DFT results

DD-r2SCAN predicts that substitutional sulfur on the oxygen site (S<sub>O</sub>) in alpha-Al<sub>2</sub>O<sub>3</sub> in #167 (in its lowest form at each charge) (remark: not checked against measurements) has a lowest principal value of the elastic dipole (positive if it expands the crystal) (charge 0) of 16.2 eV, a middle principal value of the elastic dipole (positive if it expands the crystal) (charge 0) of 22.8 eV and a highest principal value of the elastic dipole (positive if it expands the crystal) (charge 0) of 31.9 eV.

HSE06 predicts that substitutional germanium on the aluminum site next to substitutional zinc on the aluminum site (Ge<sub>Al</sub>–Zn<sub>Al</sub>) in AlN (in its lowest form at each charge) (remark: not checked against measurements) has a lowest principal value of the elastic dipole (positive if it expands the crystal) (charge +1, Fermi level at the valence band top) of 3.9 eV, a middle principal value of the elastic dipole (positive if it expands the crystal) (charge +1, Fermi level at the valence band top) of 4.3 eV and a highest principal value of the elastic dipole (positive if it expands the crystal) (charge +1, Fermi level at the valence band top) of 9.4 eV.

r2SCAN gives C on O's site next to Mg on Zr's site in monoclinic ZrO2 in P21/c (in its lowest form at each charge) (remark: the supercell may bias an open shell's anisotropy; not checked against measurements) a lowest principal value of the elastic dipole (positive if it expands the crystal) (charge 0) of -4.8 eV, a middle principal value of the elastic dipole (positive if it expands the crystal) (charge 0) of 1.1 eV and a highest principal value of the elastic dipole (positive if it expands the crystal) (charge 0) of 7.3 eV.

HSE06 gives substitutional iron on the gallium site next to substitutional tin on the gallium site (Fe<sub>Ga</sub>–Sn<sub>Ga</sub>) in GaN (in its lowest form at each charge) (remark: not checked against measurements) a lowest principal value of the elastic dipole (positive if it expands the crystal) (charge +1, Fermi level at the valence band top) of 7.1 eV, a middle principal value of the elastic dipole (positive if it expands the crystal) (charge +1, Fermi level at the valence band top) of 10.6 eV and a highest principal value of the elastic dipole (positive if it expands the crystal) (charge +1, Fermi level at the valence band top) of 10.7 eV.